DFT (r2SCAN) predicts that intermetallic Ru3Ir2Ni2 (R-3m) (+2% biaxial strain in the (10-10) plane, other dimensions held) (remark: doubtful) has an energy relative to the unstrained structure of 22.58 meV per atom.

SevenNet-l3i5+D3(BJ) (machine-learned potential) gives lithium oxide (Pnma) (+1.5% biaxial strain in the (100) plane) an energy relative to the unstrained structure of 1.832 meV per atom and a mean in-plane stress σ_∥ (positive = tensile) of 2.593 GPa.

DFT (r2SCAN) gives Ga7N2P2As3 (R3m) (+1.2% shear strain between [0001] and [1-100]) an energy relative to the unstrained structure of 0.387 meV per atom and a τ of 0.568 GPa.

DFT (r2SCAN) predicts that WO3 (Pm-3m) (+3% shear strain between [110] and [001]) has an energy relative to the unstrained structure of 2.864 meV per atom and a τ of 2.207 GPa.

DFT-PBEsol predicts that Hg5SSeTe3 (R3m) (+1.6% biaxial strain in the (0001) plane) has an energy relative to the unstrained structure of 3.778 meV per atom and a mean in-plane stress σ_∥ (positive = tensile) of 1.198 GPa.

PET-MAD-S 1.6 (machine-learned potential) predicts that intermetallic Cu7PtAu (Imm2) (+2.4% biaxial strain in the (100) plane, other dimensions held) has an energy relative to the unstrained structure of 13.62 meV per atom and a mean in-plane stress σ_∥ (positive = tensile) of 6.832 GPa.

GAM predicts that HfSi4C4Sn (Cm) (+1.5% biaxial strain in the (001) plane) has an energy relative to the unstrained structure of 4.171 meV per atom and a mean in-plane stress σ_∥ (positive = tensile) of 3.025 GPa.

DFT-PBEsol gives BaNb2O6 (Pmma) (+1.6% biaxial strain in the (010) plane, other dimensions held) an energy relative to the unstrained structure of 6.222 meV per atom and a mean in-plane stress σ_∥ (positive = tensile) of 4.772 GPa.

r2SCAN+D3(BJ) predicts that indium gallium aluminum nitride (InGa4AlN6) (P3) (-1.5% uniaxial strain along [0001]) has an energy relative to the unstrained structure of 2.714 meV per atom and a stress along the uniaxial loading direction (positive for tension) of -4.741 GPa.

rev-vdW-DF2 gives MoSeTe (Cm) (-1.5% biaxial strain in the (100) plane, other dimensions held) an energy relative to the unstrained structure of 6.389 meV per atom and a mean in-plane stress σ_∥ (positive = tensile) of -2.926 GPa.

MACE-MPA-0 (machine-learned potential) gives intermetallic Mo4CrMn3 (P4/mmm) (+1% biaxial strain in the (001) plane) an energy relative to the unstrained structure of 2.739 meV per atom and a mean in-plane stress σ_∥ (positive = tensile) of 3.237 GPa.

MS-B86bl predicts that strontium gold oxide (SrAuO2) (C2/m) (-1.5% uniaxial strain along [010]) has an energy relative to the unstrained structure of 1.730 meV per atom and a stress along the uniaxial loading direction (positive for tension) of -2.084 GPa.

EAM (force field) predicts that intermetallic FePt2Ni (P4/mmm) (-0.75% biaxial strain in the (001) plane) has an energy relative to the unstrained structure of 0.564 meV per atom and a mean in-plane stress σ_∥ (positive = tensile) of -0.973 GPa.

MACE-MPA-0 (machine-learned potential) predicts that Sc5PSe4 (I4/m) (+1.6% uniaxial strain along [100]) has an energy relative to the unstrained structure of 1.855 meV per atom and a stress along the uniaxial loading direction (positive for tension) of 1.787 GPa.

rVV10 gives aluminum gallium telluride (AlGaTe2) (Cm) (+3% biaxial strain in the (001) plane) an energy relative to the unstrained structure of 12.32 meV per atom and a mean in-plane stress σ_∥ (positive = tensile) of 1.953 GPa.

PET-OMat-S (machine-learned potential) predicts that intermetallic AuCu5 (Pmmn) (-0.75% uniaxial strain along [001]) has an energy relative to the unstrained structure of 0.248 meV per atom and a stress along the uniaxial loading direction (positive for tension) of -0.827 GPa.

PET-MAD-S 1.6+D3(BJ) (machine-learned potential) gives hafnium zirconium selenide (HfZr2Se6) (P-31c) (+2% biaxial strain in the (0001) plane, other dimensions held) an energy relative to the unstrained structure of 8.409 meV per atom and a mean in-plane stress σ_∥ (positive = tensile) of 2.591 GPa.

DFT-PBEsol gives silver thioarsenate (Pmn21) (+2% biaxial strain in the (100) plane, other dimensions held) an energy relative to the unstrained structure of 7.126 meV per atom and a mean in-plane stress σ_∥ (positive = tensile) of 2.611 GPa.

DFT (LDA) predicts that intermetallic Fe2Co5Ni (I4/mmm) (-3% uniaxial strain along [001], other dimensions held) has an energy relative to the unstrained structure of 9.781 meV per atom and a stress along the uniaxial loading direction (positive for tension) of -9.702 GPa.

DFT (r2SCAN) gives BaCaCdSb2 (Cmc21) (+3% uniaxial strain along [100], other dimensions held) an energy relative to the unstrained structure of 7.328 meV per atom and a stress along the uniaxial loading direction (positive for tension) of 2.330 GPa.

DFT (LDA) predicts that φ-AgIn2 (+1.5% uniaxial strain along [001]) (remark: doubtful: the k-mesh, or the interpolation on it, may be too coarse) has an energy relative to the unstrained structure of 0.736 meV per atom and a stress along the uniaxial loading direction (positive for tension) of 1.049 GPa.

DFT (r2SCAN) predicts that Cs4ZnCdSb2H2 (Pm) (+1% uniaxial strain along [001]) has an energy relative to the unstrained structure of 0.144 meV per atom and a stress along the uniaxial loading direction (positive for tension) of 0.132 GPa.

DFT (r2SCAN) predicts that indium oxide (C2/m) (-3% biaxial strain in the (001) plane) has an energy relative to the unstrained structure of 22.07 meV per atom and a mean in-plane stress σ_∥ (positive = tensile) of -9.729 GPa.

PET-MAD-S 1.6+D3(BJ) (machine-learned potential) predicts that LaTaN2O (Fmmm) (-0.75% biaxial strain in the (001) plane) has an energy relative to the unstrained structure of 1.721 meV per atom and a mean in-plane stress σ_∥ (positive = tensile) of -2.910 GPa.

PET-OMat-S (machine-learned potential) gives dicobalt boride (I4/mcm) (+2.4% biaxial strain in the (001) plane, other dimensions held) an energy relative to the unstrained structure of 17.78 meV per atom and a mean in-plane stress σ_∥ (positive = tensile) of 12.95 GPa.

PET-OMat-S (machine-learned potential) predicts that LaYbH2O4 (Pm) (-2.4% biaxial strain in the (100) plane) has an energy relative to the unstrained structure of 7.002 meV per atom and a mean in-plane stress σ_∥ (positive = tensile) of -4.114 GPa.

EAM (force field) predicts that intermetallic Mo2Co (I4/mcm) (-0.75% uniaxial strain along [110]) has an energy relative to the unstrained structure of 0.921 meV per atom and a stress along the uniaxial loading direction (positive for tension) of -2.743 GPa.

EAM (force field) gives intermetallic AgCu (P21/m) (+0.75% uniaxial strain along [001]) an energy relative to the unstrained structure of 0.203 meV per atom and a stress along the uniaxial loading direction (positive for tension) of 0.591 GPa.

DFT-PBEsol predicts that alpha-B2O3 (P3121) (+3% uniaxial strain along [0001], other dimensions held) has an energy relative to the unstrained structure of 0.624 meV per atom and a stress along the uniaxial loading direction (positive for tension) of 1.293 GPa.

BEEF-vdW predicts that CdZn2O3 (P3m1) (+1.5% biaxial strain in the (10-10) plane) has an energy relative to the unstrained structure of 2.915 meV per atom and a mean in-plane stress σ_∥ (positive = tensile) of 2.341 GPa.

PET-OMat-S (machine-learned potential) gives rocksalt gallium nitride (+0.75% biaxial strain in the (110) plane) an energy relative to the unstrained structure of 1.587 meV per atom and a mean in-plane stress σ_∥ (positive = tensile) of 3.477 GPa.

DFT-PBEsol gives RhSnTe (P21/c) (+3% biaxial strain in the (010) plane, other dimensions held) an energy relative to the unstrained structure of 27.10 meV per atom and a mean in-plane stress σ_∥ (positive = tensile) of 6.216 GPa.